DFT results

Formula & Space group & Functional & Result \\
\hline
VIn2MgO6 & P1 & r²SCAN+U & absolute value of the nuclear quadrupole coupling constant of vanadium 8.52 MHz; max. NQR freq. (V) 1.82 MHz \\
Al2Cu2PtNiTi2 & P-4m2 & r²SCAN & formation energy from the elements -0.63 eV/atom \\
SnFeLaCaO6 & Pc & r²SCAN+U & average spin moment ms per Fe site including the moments it induces 5 μB \\
NbAmSr2O6 & P2_1/c & r²SCAN & average QTAIM charge of Sr 1.61 e; average QTAIM charge of Am 2.05 e; average QTAIM charge of Nb 2.85 e; average QTAIM charge of O -1.35 e \\
Na2KP3O9 & P-1 & r²SCAN & formation energy from the elements -2.42 eV/atom \\
Al2Cu2Pd2ZrMg & P-4m2 & r²SCAN & real part of the dielectric constant at a wavelength of 633 nm -3.4; absorptive part ε2 of the complex permittivity for 633 nm light 15 \\
BiAgLaO & P4/nmm & r²SCAN & 450 nm reflectance 38 %; 550 nm reflectance 21 %; 633 nm reflectance 20 %; 650 nm reflectance 21 % \\
SrRb2Br4 & Pbam & r²SCAN+rVV10 & absolute value of the nuclear quadrupole coupling constant of strontium 27.1 MHz; max. NQR freq. (Sr) 4.22 MHz \\
CuNaF2 & R-3m & r²SCAN shifted to the HSE06 gap & threshold energy for direct absorption of 1 per micrometer 5.66 eV; theoretical absorption edge offset above Eg 2.07 eV; threshold energy for direct absorption of 10 per micrometer 5.71 eV; α_dir(589 nm) 0.00 per μm; ideal solar cell efficiency η (thickness L = 0.5 μm, direct absorption) 0.0 % \\
MnCu2PbCl8 & P-1 & r²SCAN+U+rVV10 & cell volume per atom 23.7 Å3/atom \\
CaEu(OH)2I2 & Cm & r²SCAN shifted to the HSE06 gap & n (λ = 589 nm, E at 9° to c) 1.86; refractive index nb at 589 nm 1.88; index of refraction at 589 nm approximately perpendicular to the bc-plane 1.89 \\
C20H16N2 & P2_1 & r²SCAN+rVV10 shifted to the HSE06 gap & n∞ 1.87; optical dielectric constant 3.51; refractive index at a wavelength of 589 nm 1.96; optical birefringence (λ → ∞) 0.180; 589 nm birefringence 0.226; Abbe number 12 \\
Cu2Ca2SbAs & P-6m2 & r²SCAN & B0 63 GPa \\
TaCuFr2S4 & Fddd & r²SCAN+rVV10 & shortest Ta–S distance 2.29 Å; shortest Cu–S distance 2.33 Å; shortest Fr–S distance 3.62 Å \\
Mg9ZnIn2 & P4/mmm & r²SCAN & unscreened free-carrier plasma energy ħω_p 7.41 eV; lowest principal unscreened plasma frequency 7.09 eV; energy of the lowest plasmon mode 11.39 eV; localized surface plasmon resonance quality factor −ε1/ε2 at 633 nm 2.3; αs (opaque sample) 14 %; luminous transmittance of a 10 nm thick film 21 % \\
Au3Ca3Ge & C2/m & r²SCAN & Ca-3d N(EF) per eV per Ca atom 0.35; Au-5d N(EF) per eV per Au atom 0.070; Ge-4s N(EF) per eV per Ge atom 0.031; Ge-4p N(EF) per eV per Ge atom 0.75 \\
PtSi & P6_3/mmc & r²SCAN & C_abs/V of a small sphere in water (400–700 nm) 18 μm²/μm³; C_abs/V of a small sphere in water (700–1350 nm) 8.4 μm²/μm³ \\
Ca2PtPuO6 & C2/m & r²SCAN & absolute local spin moment on Pu including SOC 1.91 μB \\
Ga3Ni4La2Ge & P-4m2 & r²SCAN & D(EF) 0.66 per eV per atom \\
MoCoKS3 & P2_1/m & r²SCAN & electron effective mass along the b axis 1.2 m0; me* along [101] 11 m0 \\
NiMn2P3O12 & C2 & r²SCAN+U & density of states effective mass for electrons 2.2 m0; effective DOS Nc (T = 300 K) 8.4e+19 cm^-3; splitting between the lowest CB and the next like-spin CB 0.23 eV; effective mass of holes 2.7 m0; effective hole mass for density of states calculations 5.7 m0; effective density of states at the valence band edge at 300 K 3.4e+20 cm^-3 \\
Au6MgSb & P4/mmm & r²SCAN & number of 5d electrons per gold atom in filled states 9.8; normalized first moment of the occupied Au 5d projected density of states about EF -4.54 eV; number of 5s electrons per antimony atom in filled states 1.9; normalized first moment of the occupied Sb 5s projected density of states about EF -9.30 eV; number of 5p electrons per antimony atom in filled states 3.6; normalized first moment of the occupied Sb 5p projected density of states about EF -3.79 eV \\
CsGdN4H8 & Cc & r²SCAN shifted to the HSE06 gap & n∞ 1.67; optical dielectric constant 2.80; refractive index at a wavelength of 589 nm 1.70; optical birefringence (λ → ∞) 0.032; 589 nm birefringence 0.040; Abbe number 31 \\
Ga4GeSb2Se & I-42m & r²SCAN+rVV10 & cell volume per atom 26.0 Å3/atom \\